LDA gives a neutral W-site vacancy (site 2 of 3) in NbW3S4Se4 (P3m1) (36-atom cell, from the pure elements) (remark: doubtful: it includes the strain energy of another functional's geometry) a formation energy E_f of 5.5 eV.
r2SCAN gives a neutral interstitial H atom in NbMo2CN2 (P3m1) (24-atom cell, from the pure elements) a formation energy E_f of 0.9 eV.
r2SCAN predicts that a neutral interstitial O atom in PtSn4 (C2/c) (30-atom cell, Sn-rich) has a formation energy E_f of -1.9 eV.
revPBE+D3 gives a neutral In-on-Al antisite defect in MgInAlO4 (R3m) (28-atom cell, from the pure elements) (remark: doubtful: it includes the strain energy of another functional's geometry) a formation energy E_f of 4.5 eV.